compound  symmetry  system  theory  DOS near EF (about ±0.4 eV) [states/eV per atom]
W2Nb2S7Te  #156  Sb-on-W substitution (site 2 of 2), 1 of 6 replaced  r2SCAN+D3(BJ)-ATM  0.480